First-principles data

PBEsol on HSE06 geometries predicts that a tin–nitrogen defect pair (Sn(Ga)–N(As)) in zincblende gallium monoarsenide (charge 0, spin 1/2, about C3v symmetry, nucleus: As with 3 Ga at 2.45 to 2.46 Å and 1 Sn at 2.67 Å, 4.31 Å from the atom with the most spin, mean of 3 alike) (remark: a mean over unlike nuclei or directions) has a ⁷⁵As NQCC of 51.7 MHz and an atomic spin population (Voronoi partitioning) of 0.071 electrons.